Simulation summary

According to r²SCAN + SOC, Ba3IrO6 (C2/m) has a magnetocrystalline anisotropy coefficient of 1.17 MJ/m³ and a magnetocrystalline anisotropy energy of 1.2 meV per magnetic atom.
At the r²SCAN + SOC level, Cr2VTe4 (C2/m) shows a magnetocrystalline anisotropy coefficient of 0.73 MJ/m³, a magnetocrystalline anisotropy energy of 0.27 meV per magnetic atom, an anisotropy field of 3.1 T, a magnetic hardness parameter √(K/(μ₀M_s²)) of 1.60 and a BH_max limit of 71 kJ/m³.
According to r²SCAN + SOC, MgMn2Au9 (P4/mmm) has a magnetocrystalline anisotropy coefficient of 0.022 MJ/m³ and a magnetocrystalline anisotropy energy of 0.014 meV per magnetic atom.
At the r²SCAN + SOC level, Mn3V3Se8 (R-3m) shows a magnetocrystalline anisotropy coefficient of 0.55 MJ/m³, a magnetocrystalline anisotropy energy of 0.18 meV per magnetic atom, an anisotropy field of 1.8 T, a magnetic hardness parameter √(K/(μ₀M_s²)) of 1.10 and a BH_max limit of 115 kJ/m³.